Simulation summary

With DFT-PBEsol, we obtain for Sn3Zn3TaZr2Mg3 (P-1, #2) (P-1 configuration, 67% heteroatomic pairs) an electronic density of states near the Fermi level (within about 0.4 eV) of 0.454 states/eV per atom. Calculations on PtCr2WC (P4/mmm, #123) with DFT-HSE06 yield an electronic density of states near the Fermi level (within about 0.4 eV) of 0.389 states/eV per atom and a maximum spin magnetic moment on a single atom of 2.357 μ_B. With DFT-HSE06, we obtain for Y2FeCoGe4 (C2) (Amm2 order) an electronic density of states near the Fermi level (within about 0.4 eV) of 0.476 states/eV per atom. Calculations on Ni3Fe2Ge (P-3m1, #164) with MS1 (remark: doubtful: the cells may differ in a second way, such as a distortion that only some of them made, so their differences needn't come from the stated change) yield an electronic density of states near the Fermi level (within about 0.4 eV) of 0.599 states/eV per atom, a DOS spin polarization near E_F of -34.12 % and a maximum spin magnetic moment on a single atom of 2.933 μ_B. With optB88-vdW, we obtain for SrY2S3 (P-3m1) (P-3m1 order with 33% unlike pairs) an electronic density of states near the Fermi level (within about 0.4 eV) of 0.342 states/eV per atom. With SG4, we obtain for Sn6Cu4AuCo (P-3m1, #164) an electronic density of states near the Fermi level (within about 0.4 eV) of 0.445 states/eV per atom. With DFT-r2SCAN, we obtain for Pd3Ni3GeSi5 (P4mm) an electronic density of states near the Fermi level (within about 0.4 eV) of 0.279 states/eV per atom. Calculations on Co6MgAs4 (P-6m2, #187) with DFT-r2SCAN yield an electronic density of states near the Fermi level (within about 0.4 eV) of 0.625 states/eV per atom.